Calculated properties

[r2SCAN shifted to the HSE06 gap] Tm4(Te4O10)(SO4)4 (P-1): refractive index in the long-wavelength limit = 1.77, electronic dielectric constant = 3.15, index of refraction at 589 nm = 1.80, double refraction at long wavelengths = 0.091, refractive-index anisotropy at 589 nm = 0.102, νd = 41